- low-density amorphous InGaZnO4 (5.24 g/cm³), O atom (bonded to 2 In and 2 Zn; 3.52 Å from the defect) at an O vacancy (charge 0; the missing O was bonded to 1 In, 2 Ga and 1 Zn; nearest metals Zn at 1.7 Å, Ga at 1.8 Å, Ga at 1.9 Å, In at 2.5 Å and Zn at 3.7 Å): r²SCAN (remark: not checked against measurements; a learned potential made the glass; with the core hole its sign may differ) initial-state ΔBE(O 1s) vs. the O mean in the defect-free film 0.26 eV, O 1s binding energy shift in the initial-state approximation, relative to the same atom without the defect 0.15 eV